formula; space group; case; method; remark; result
Rh3Al(100) surface; I4/mmm, tetragonal; t_film = 3.8 Å; LDA; -; work function φ 5.0 eV
HfTi4N5; I4/mmm, tetragonal; -; TM; doubtful: it includes the strain energy of another functional's geometry; formation enthalpy -1.8 eV atom⁻¹